DFT results

## CdAsP in I212121
PET-OMat-S+D3(BJ) (machine-learned potential) results
Debye temperature from elastic wave velocities: 243.3 K

## MgCu3S2Se2 in P3m1, No. 156, Ag_Mg center, 1/4 substitution
r2SCAN+SOC results
remark: doubtful: it includes the strain energy of another functional's geometry
substitution energy E_sub: 3.38 eV

## GeSiN2O in Cm, No. 8, Cl_O center (next to 2 Ge), 1/6 substitution
PBE results
lattice parameter a: 5.696 Å
cell length b: 9.444 Å
lattice constant c: 5.060 Å
average distance from the impurity site to the 2 nearest atoms: 2.337 Å
per-atom volume change ΔV/V0: 3.055 %

## Si2GeSn in P3m1, No. 156, Sb_Sn center (site 2 of 2), 1/8 substitution
PBE results
substitution energy E_sub: 0.46 eV

## yttrium scandium indium nitride Y2ScInN4 in R-3m, No. 166, V_Sc^0 center, 32-site supercell
PBEsol results
remark: doubtful: the moment doesn't fit the electron count, so bands are partly filled on this k-mesh
M_tot per cell: 1.827 μB
highest spin magnetic moment among all atomic sites: 0.214 μB

## Fe-Ru compound FeRu in P4/mmm, No. 123
PBEsol results
atomic volume: 11.7 Å3/atom

## Li-Ga compound Li3Ga2 in R-3m, No. 166, V_Ga^0 center, 35-atom cell, Ga-rich growth conditions
PET-MAD-S 1.6 (machine-learned potential) results
formation energy E_f: 1.29 eV

## Zn5Se3Te2(100) surface in Imm2, No. 44, 6.2 Å thick film
PBEsol results
surface formation energy: 0.39 J m-2

## Ga2Al2SiO8 in C2/m
PBEsol results
softest optical mode frequency at q = 0 (negative if unstable): 156.5 cm-1

## Y-Zn compound YZn5 in P6/mmm, No. 191, Lu_Y center, Lu doping level: 25%
PBE results
lattice parameter a: 5.308 Å
lattice constant c: 4.191 Å
average distance from the impurity site to the 18 nearest atoms: 3.267 Å
per-atom volume change ΔV/V0: -0.624 %

## Lu2Si2O7 in C2/m, neutral O interstitial, 33-atom cell
PBE results
maximum host-atom displacement Δr_max: 0.469 Å

## wurtzite gallium(III) nitride(10-10) surface in P63mc, No. 186, 8.3 Å thick film
optB86b-vdW results
remark: doubtful: it includes the strain energy of another functional's geometry
surface formation energy: 1.92 J m-2

## Zn2CdO3 in Cmc21
PBE results
lattice parameter a: 10.23 Å
cell length b: 5.902 Å
lattice constant c: 5.425 Å
ρ: 5.902 g/cm^3
mean nearest-neighbor separation: 2.034 Å
minimum interatomic distance: 1.996 Å

## InTeI in P21/c, No. 14, ultrathin sheet, thickness 1 layer
HSE06@PBE results
conduction band minimum below the vacuum level: 3.84 eV

## Ti in Fm-3m, (111) surface, 9.5 Å film
PBE results
surface formation energy: 1.85 J m-2
experiment: Ti (phase not stated): mean surface energy = 1.7 J/m² (high temperature, printed temperature unit doubtful)

## GeSi5N8 in Pm, No. 6, O_N center (site 6 of 8), 1/24 substitution
PBEsol results
calculated largest energy gap near the Fermi level: 3.480 eV
calculated E_LUMO − E_HOMO: 0.000 eV